Simulation summary

Nb₂MgO₄ (Pnnm); r2SCAN; density 5.83 g/cm3; formation energy with respect to competing phases -10 meV per atom; energy of cohesion 6.46 eV atom⁻¹
BP₃ (R3̄m); r2SCAN; density 2.41 g/cm3; formation energy with respect to competing phases 360 meV per atom; energy of cohesion 3.97 eV atom⁻¹; N(E_F) 0.17 per eV per atom
Ba3Lu4O9 (R32); r2SCAN; density 8.06 g/cm3; formation energy with respect to competing phases 8 meV per atom; energy of cohesion 6.54 eV atom⁻¹
2H-TaLiS₂; r2SCAN; density 6.65 g/cm3; energy of cohesion 5.27 eV atom⁻¹
MnThSi₂ (Cmcm); r2SCAN; density 7.64 g/cm3; energy of cohesion 5.25 eV atom⁻¹; N(E_F) 0.572 per eV per atom
HgTe (Pnma); r2SCAN; density 7.74 g/cm3; formation energy with respect to competing phases 82 meV per atom; energy of cohesion 1.48 eV atom⁻¹; vs experimental value: HgTe (F-43m): density = 8.17 g/cm³, cohesive energy = 1.6 eV per atom (298 K)
AlRhTi (Pnma), no spin; r2SCAN; density 6.73 g/cm3; energy of cohesion 5.41 eV atom⁻¹; N(E_F) 0.558 per eV per atom
Ti₅Si₂C₃ MAX phase; r2SCAN; density 4.46 g/cm3; formation energy with respect to competing phases 13 meV per atom; energy of cohesion 6.46 eV atom⁻¹; N(E_F) 0.28 per eV per atom
MnVTa (Imma); PBEsol; density 11.63 g/cm3; N(E_F) 0.92 per eV per atom
Li₂CsP (R3̄m); r2SCAN; density 2.89 g/cm3; formation energy with respect to competing phases -12 meV per atom; energy of cohesion 2.46 eV atom⁻¹
MoLiF₄ (C2/m); r2SCAN; density 4.01 g/cm3; formation energy with respect to competing phases 24 meV per atom; energy of cohesion 4.56 eV atom⁻¹
RbFeC₂O₆ (R3̄); r2SCAN; density 3.33 g/cm3; energy of cohesion 5.43 eV atom⁻¹